Computed values

hybrid DFT (HSE06) predicts that AuSbS₂ in R3m has a calculated VBM–CBM gap of 0.76 eV. DFT (r2SCAN) gives BaSrZrSnO₆ in F4̄3m (remark: doubtful) a harmonic average of the effective mass of holes over crystal directions of 1.228 mₑ. DFT (PBE) gives C15 CaRh₂ (remark: without LO-TO splitting) a highest Γ-point phonon frequency of 251 cm-1. WC gives Ta₂NbSi₆ in C222 (+2% biaxial strain in the (001) plane, other dimensions held) (remark: doubtful: the average over energy may be far from the value at the Fermi level itself, and can even change the other way) a density of states within about 0.2 eV of the Fermi energy of 0.363 states/eV per atom. DFT (PBE) predicts that bixbyite La₂O₃ (remark: doubtful) has a harmonic average of the effective mass of holes over crystal directions of 1.774 mₑ. DFT (r2SCAN) predicts that LaPd₂Ga₃ in P6/mmm (+2.4% biaxial strain in the (10-10) plane) has a density of states within about 0.2 eV of the Fermi energy of 0.380 states/eV per atom, an E_strain of 13.25 meV atom⁻¹ and a ⟨σ∥⟩ (tension positive) of 4.549 GPa. PET-OMAD-S (machine-learned potential) gives CoNiSi₄ in R3̄m (-2.4% biaxial strain in the (11-20) plane) an E_strain of 15.20 meV atom⁻¹ and a ⟨σ∥⟩ (tension positive) of -8.146 GPa. DFT (LDA) gives Au₅Ag₆In₃ in P3m1 a density of states within about 0.4 eV of the Fermi energy of 0.271 states/eV per atom.